Calculated properties

[G0W0@ωB97X-D3(BJ)//ωB97X-D3(BJ)] gaseous In(CF3)2, name: bis(trifluoromethyl)indium (remark: not checked against measurements): binding energy of occupied level 1 counted down from the HOMO, degenerate levels counted once = 8.9 eV, binding energy of occupied level 2 counted down from the HOMO, degenerate levels counted once = 10.4 eV, binding energy of occupied level 3 counted down from the HOMO, degenerate levels counted once = 11.1 eV, binding energy of occupied level 4 counted down from the HOMO, degenerate levels counted once = 13.1 eV, binding energy of occupied level 5 counted down from the HOMO, degenerate levels counted once = 13.8 eV, binding energy of occupied level 6 counted down from the HOMO, degenerate levels counted once = 15.0 eV